Formula, Symmetry, Case, Method, Remark, Result
clean Ta(110), -, "surface Ta atom (bonded to H and 10 Ta, and to Si of the adsorbate; 0.1 Å above the adsorbate-free surface's top heavy atom; Ta-Ta 2.77 to 3.61 Å, Ta-adsorbate Si 2.54 Å; one of 2 alike) beside reacted Si2H6 (split into H2Si2 (on Ta) and 4 × H (on Ta)), at a coverage of 0.81/nm²", r2SCAN ΔSCF on r2SCAN+rVV10 geometries, "its lab check passed, but had no case like this; other products may be lower", "Ta 4f7/2 core-level binding energy (CLBE, Fermi-level reference, aligned to one measured peak) 21.84 eV; Ta 4f7/2 BE shift from the substrate signal 0.27 eV; initial-state component of the Ta 4f7/2 binding energy shift with respect to the substrate line 0.25 eV; Ta 4f7/2 final-state shift vs. the substrate line 0.02 eV"
splitting of surface-bound SiH3N(CH3)2 into adsorbed SiH2N(CH3)2 and one hydrogen adatom on the silicon-terminated (10-12) face of TaSi2 precovered with 7.9 chlorine atoms per square nanometer, -, supercell area of 1.53 nm², rev-vdW-DF2, "this method missed its lab check on clean surfaces' barriers; the surface itself rearranges; the layer rearranges into a higher form than its reference, and a lower one may exist; an adsorbed state may be short-lived; it may split as it lands; the layer has a lower arrangement that the search missed; may include a further rebuilding of the surface", forward activation barrier from the adsorbed reactant 0.12 eV
gaseous pyrrolidine, -, "C atom (bonded to 2 H and 2 C; one of 2 alike), free molecule", all-electron r2SCAN ΔSCF on r2SCAN+rVV10 geometries, -, C 1s core-level shift with respect to C bound to 4 H atoms in gaseous CH4 -0.41 eV
monoclinic hafnia, -, "calcium-tungsten pair (Ca_{Hf}–W_{Hf}), +1 charge state, S = 1/2, symmetry close to C1", HSE06, this charge is never the stable one, total spin population on the Ca atoms 0.00 electrons; total spin population on the Hf atoms -0.03 electrons; total spin population on the O atoms 1.03 electrons; total spin population on the W atoms 0.00 electrons
amorphous GeO2, -, "one N2 molecule, at one cell's bottleneck, in a ring of 7 Ge and 7 O atoms, centred 2.2 Å from the nearest atom of the undisturbed glass, closest contact N to O 2.55 Å", r2SCAN+rVV10, not checked against measurements; a learned potential made the glass, "Ea for permeation (highest transition state on the easiest route through the glass vs. the free gas) 0.63 eV; diffusion barrier (highest point on the lowest-barrier path through the glass, relative to the lowest-energy site) 0.89 eV; ΔZPE (permeation barrier) 0.05 eV"
clean Ni(110), -, "recoil ejection of Ni from the surface, outward normal recoil of the highest atom, an Ni with 7 Ni-Ni surface bonds, cell area 0.68 nm², 0 K", r2SCAN+rVV10 on r2SCAN geometries, the same calculation in r2SCAN missed its lab check on differences between elements' cohesive energies, single-point removal energy of neutral Ni with no geometry optimization 5.42 eV
H/Si0.5Ge0.5(100)-(2×1) at a coverage of one H on each dimer atom, -, "etch step (*Si)Ge(OH)3 + H2O(g) + H2O(g) → *SiH + Ge(OH)4(g) + H2O(g) (H2O breaking the last Ge-Si back bond, with a second H2O as the proton's relay; once the site has reacted with 2 H2O), Ge site with initial Ge-O bond lengths of 1.78, 1.79 and 1.80 Å and Ge-Si of 2.40 Å, cleavage of the 2.40 Å bond, 1.22 nm² surface cell", rev-vdW-DF2//r2SCAN+rVV10, not checked against measurements; one random arrangement of the alloy, coadsorption energy E_coads of both reactant molecules (negative = bound) -0.95 eV
the reaction C2H5* → C2H4* + H* on Al/Ru-terminated RuAl(110), -, -, optB88-vdW//rev-vdW-DF2, the same calculation in rev-vdW-DF2 missed its lab check, forward activation barrier from the adsorbed reactant 0.13 eV
[WF4(OH)2]2− in water, -, "octahedral, S = 1", ωB97M-V/SMD//B3LYP-D4 with no outer waters, -, smallest Wiberg bond order among the W–F bonds 0.46; highest Wiberg bond index (WBI) between W and F 0.49; W–OH Wiberg bond index 0.72
otherwise H-terminated Si(111), -, "band of the Ge-Cl stretch of Cl bonded to Ge (one mode per cell) at the reacting site before the step Cl* + H* → HCl(g) (at two neighbouring top atoms (Ge-Cl and Ge-H)), 1.2 nm² surface cell", PBEsol, -, band position (harmonic approximation) 367 cm-1
amorphous In-Ga-Zn oxide (In:Ga:Zn = 3:1:2), -, "O atom (bonded to 2 In and 1 Ga; 2.97 Å from the defect) at interstitial H (charge -1; as H on metal; nearest metals Zn at 1.7 Å, In at 1.9 Å, In at 2.2 Å, In at 2.8 Å and In at 3.2 Å)", HSE06 on r2SCAN geometries, such values missed their lab check; a learned potential made the glass; usually not the lowest form at this charge, electric quadrupole coupling constant C_Q of the O-17 nucleus 4.27 MHz
(0001) face of alpha-quartz SiO2 bearing 9.7 geminal silanols per square nanometer, -, "etch step (*O)2SiF2 + HCl(g) + NH3(g) → (*O)SiClF2 + *OH + NH3(g) (HCl breaking the Si-O back bond, with NH3 as the proton's relay), cell area 1.44 nm²", HSE06-D3(BJ)//r2SCAN+rVV10, not checked against measurements, "energy of the separated products relative to the separated reactants 0.67 eV; rxn energy (sep. reactants → sep. products, best site found) 0.22 eV; reaction energy before product desorption (relative to isolated reactants) 0.14 eV"
HfF4 (-111), -, "reaction Hf* + 4 F* → Hf vacancy + HfF4(g) at a top Hf atom (originally bonded to 6 F), 1.78 nm² supercell", r2SCAN+rVV10, not checked against measurements, energy to desorb the etch product 2.96 eV
amorphous 4:1:1 indium-gallium-zinc oxide, -, "O atom (bonded to 3 In and 1 Zn; 3.05 Å from the defect) at an O vacancy with one H 4.1 Å away (charge -1; as H on metal; the missing O was bonded to 3 In and 1 Ga; the metals nearest to the vacant site are In at 1.6 Å, In at 1.7 Å, In at 2.5 Å, In at 3.3 Å and In at 3.4 Å)", r2SCAN, "such values missed their lab check; a learned potential made the glass; it may ionize in a larger cell; metals trap two of the electrons, and in HSE06 such forms are almost never as stable as charge +1", electric quadrupole coupling constant C_Q of the O-17 nucleus -2.40 MHz; electric field gradient asymmetry parameter 0.63
H-free amorphous silicon oxycarbide with 9 at.% C (Si42C10O64 model), -, "reaction Si-O + H2S → Si-SH + H-O of one molecule with one Si-O bond, single typical site: bond length 1.63 Å, Si under attack with 4 O neighbors, departing O with 2 Si neighbors and a bond angle of 134°", rev-vdW-DF2 on r2SCAN+rVV10 geometries, not checked against measurements; the glass is a bond-switching model, energy of the pre-reaction complex relative to the gas-phase molecule and the bare glass -0.48 eV
C-type yttria, -, "nitrogen-silicon pair (N_{O}–Si_{Y}), minimum-energy configuration at every charge state", HSE06, not checked against measurements, "trap level Et − Ev (+/0) 2.33 eV; rate of change with pressure of ET − EV for the (+1/0) level -12 meV/GPa; pressure coefficient of the (+1/0) transition level relative to the conduction band, as depth below the CBM 41 meV/GPa"
amorphous 5:1:6 indium-gallium-zinc oxide, -, "O atom (bonded to 3 In and 1 Zn; 3.38 Å from the defect) at an O vacancy with one H 2.6 Å away (charge -1; as H on metal; the missing O was bonded to 2 In and 2 Zn; the metals nearest to the vacant site are In at 1.6 Å, In at 1.9 Å, Zn at 2.6 Å, Zn at 2.7 Å and Zn at 2.9 Å)", LAK on r2SCAN geometries, "such values missed their lab check; a learned potential made the glass; it may ionize in a larger cell; metals trap two of the electrons, and in HSE06 such forms are almost never as stable as charge +1", electric quadrupole coupling constant C_Q of the O-17 nucleus -1.76 MHz
amorphous gallium zinc oxide with an atomic Ga:Zn ratio of 5:1, -, "Zn atom (bonded to 4 O; to 5 O without the defect; 2.26 Å from the defect) at an O vacancy (charge 0; the missing O was bonded to 2 Ga and 1 Zn; nearest metals Ga at 1.6 Å, Ga at 1.6 Å, Zn at 2.3 Å, Ga at 2.9 Å and Ga at 3.2 Å)", LAK on r2SCAN geometries, such values missed their lab check; a learned potential made the glass, ⁶⁷Zn quadrupole coupling C_Q (eQV_zz/h) -14.4 MHz
amorphous 1:1:2 indium-gallium-zinc oxide, -, "O atom (bonded to 2 In, 1 Ga and 1 Zn; 2.86 Å from the defect) at an O vacancy (charge +2; the missing O was bonded to 2 In and 2 Zn; nearest metals Zn at 2.3 Å, In at 2.3 Å, In at 2.4 Å, Zn at 2.9 Å and Zn at 3.2 Å)", r2SCAN, such values missed their lab check; a learned potential made the glass; includes a lasting rearrangement of the glass, electric quadrupole coupling constant C_Q of the O-17 nucleus 2.63 MHz; electric field gradient asymmetry parameter 0.76
SiH3 adsorbed on Si-terminated NiSi2(111) precovered with 5.2 CH3 per nm², -, 1.15 nm² cell, rev-vdW-DF2, this method missed its lab check on clean surfaces, energy of formation from SiH4(g) and H2(g) -0.44 eV; ΔΔE_ads vs. clean surface (positive = weaker binding) 0.21 eV
C on Si's site with added F near the interface of SiO2 on the polar faces of 4H-SiC, -, "3.2 Å into the 4H-SiC from interface 1, the Si face, (0001), of 4H-SiC against SiO2", HISS, one site in one model; shallow levels aren't counted; includes a wider rearrangement of the stack; its depth differs with its charge, equilibrium charge state for EF = E_VBM of 4H-SiC 3 e; most stable charge state when EF lies at the CBM of 4H-SiC -1 e
AlN(10-10) (clean surface), -, "C atom (bonded to O and Mo; C-O 1.14 Å, C-Mo 2.06 Å; one of 2 alike) of intact adsorbed Mo(CO)6, at a coverage of 1.08/nm²", r2SCAN on r2SCAN+rVV10 geometries, a bond of the surface opens, Bader charge on C in the ground state 0.88 e; Bader charge of C with the core hole (hole charge included) 0.36 e; Bader electrons gained by the adsorbate upon core-hole creation (overestimates the charge transfer) 0.27; range of initial-state C 1s core-level shifts among like atoms (max − min) 0.07 eV
amorphous 2:3:1 indium-gallium-zinc oxide, -, "O atom (bonded to 1 In, 1 Ga and 1 Zn; 3.43 Å from the defect) at an O vacancy with one H 2.0 Å away (charge -1; as H on metal; the missing O was bonded to 1 In and 2 Ga; the metals nearest to the vacant site are In at 1.5 Å, Ga at 2.0 Å, Ga at 2.6 Å, Zn at 3.3 Å and Ga at 3.4 Å)", HSE06 on r2SCAN geometries, "such values missed their lab check; a learned potential made the glass; it may ionize in a larger cell; metals trap two of the electrons, and in HSE06 such forms are almost never as stable as charge +1", electric quadrupole coupling constant C_Q of the O-17 nucleus 5.62 MHz
wurtzite AlN with Mg on 16.7% of the cation sites and Si on 16.7% of the cation sites, -, "(0001) film at +1% biaxial strain, one quasi-random Al32Mg8Si8N48 cell, uniform polarization reversal through the layered hexagonal structure", PBEsol, the same calculation in r2SCAN+rVV10 missed its lab check; real films switch at far lower fields, "homogeneous-switching coercive field from the path's steepest slope, forward 31.9 MV/cm; intrinsic coercive field from the maximum slope of the switching path, backward 32.0 MV/cm"
AlN2Ti, No. 141, "tantalum interstitial, alloy with ordered site occupancies", RPBE on r2SCAN geometries, not checked against measurements; it pushes an atom of Al off its site, heat of solution of Ta from bulk tantalum 8.14 eV
diamond(100)-(2×1) with each dimer atom capped by one H, -, "etch step (*C)CH3 → *CH + CH2(g) (CH2 leaving; once the site has reacted with 2 H2), cell area 1.01 nm²", r2SCAN+rVV10, may include the relief of strain in an etched pit, "Δμ per cell along the outward normal (final minus initial surface, any gaseous product removed) -0.01 e Å"
gas-phase protolysis Ti(CH3)2Cp2 + HCl → Ti(CH3)Cp2Cl + CH4, -, -, ωB97M-V//ωB97X-D3(BJ), -, Eckart transmission coefficient for the highest-energy transition state at 100 °C 1.9; Eckart transmission coefficient for the highest-energy transition state at 200 °C 1.5; Eckart transmission coefficient for the highest-energy transition state at 300 °C 1.3; Eckart transmission coefficient for the highest-energy transition state at 400 °C 1.2
CH3O on C6H6-precovered Mo(110) (1.7 C6H6/nm²), -, supercell area of 1.75 nm², rev-vdW-DF2, -, net QTAIM charge on the adsorbate -0.64 e; work function shift upon adsorption -0.14 eV; maximum harmonic vibrational wavenumber of the adsorbate 2991 cm-1
formation of IrH(Me-amd)I(CO)2 from Ir(Me-amd)(CO)2 and HI by gas-phase oxidative addition, -, "Me-amd: N,N'-dimethylacetamidinate", ωB97M-V//ωB97X-D3(BJ), -, Eckart transmission coefficient for the highest-energy transition state at 100 °C 1; Eckart transmission coefficient for the highest-energy transition state at 200 °C 1; Eckart transmission coefficient for the highest-energy transition state at 300 °C 1; Eckart transmission coefficient for the highest-energy transition state at 400 °C 1
single Ru atom adsorbed on Ag(111) at a biaxial strain of −1.5%, -, -, transition-state theory on r2SCAN+rVV10, "not checked against measurements; only a scale, as the barrier is under 3 kT", k_hop per path along the easiest direction (T = 25 °C) 4.6e+11 s⁻¹; k_hop per path along the easiest direction (T = 100 °C) 5.9e+11 s⁻¹; k_hop per path along the easiest direction (T = 250 °C) 7.9e+11 s⁻¹; k_hop per path along the easiest direction (T = 400 °C) 9.2e+11 s⁻¹
ferroelectric Pca2_1 HfO2(001) film sandwiched between Mo(110) electrodes under short-circuit conditions, -, "8 cation planes thick, bcc Mo strained to fit the film, abrupt single-domain model, polarization counted from cubic fluorite, with 1/2 H added for each outermost cation at its top interface, polarized away from the top interface", LDA on r2SCAN+rVV10 geometries, not checked against measurements, out-of-plane electric field in the film (negative when opposite to the polarization) 3.0 MV/cm
"SiC (polytype 3C, space group F-43m, dopant Mn, Si-site dopant occupancy 3.12%, concentration 1.5×10²¹ cm⁻³)", -, "neutral dopants in a periodic supercell, undoped r2SCAN lattice parameters, without SOC", TASK on r2SCAN geometries, not checked against measurements, theoretical average energy of the second-lowest majority-spin Mn d gap state above the VB edge 1.52 eV; theoretical bottom of the second-lowest majority-spin Mn d level in the gap (above the valence band edge) 1.46 eV; theoretical top of the second-lowest majority-spin Mn d level in the gap (above the valence band edge) 1.59 eV; filling of the second-lowest majority-spin Mn d level in the gap 2.0 %; share on Mn of the second-lowest majority-spin Mn d level in the gap 42 %